First-principles data

Calculations on Si replacing As in Al2PAs (Pca21) (1 in 8) with DFT (r2SCAN) yield a lattice constant a of 6.838 Å, a lattice constant b of 6.857 Å, a lattice constant c of 6.806 Å, a mean distance from the doped site to its 4 nearest neighbours of 2.462 Å and a change in volume per atom of -0.349 %. Calculations on Ga replacing Si in BeHfSi (P63/mmc) (1 in 24) with DFT (r2SCAN) yield a lattice constant a of 3.700 Å, a lattice constant c of 7.111 Å, a mean distance from the doped site to its 3 nearest neighbours of 2.158 Å and a change in volume per atom of 0.257 %. With DFT (r2SCAN), we obtain for S replacing C (site 1 of 2) in 4H-carborundum (P63mc) (1 in 16) a lattice constant a of 3.109 Å, a lattice constant c of 10.22 Å, a mean distance from the doped site to its 4 nearest neighbours of 2.281 Å and a change in volume per atom of 3.573 %. Calculations on S replacing Cl in a sheet of InAlCl6 (1 in 24) with hybrid DFT (HSE06) yield a lattice constant a of 6.267 Å, a height between the outermost atoms of 2.851 Å, a mean distance from the doped site to its 2 nearest neighbours of 2.461 Å and a change in area per atom of 0.006 %.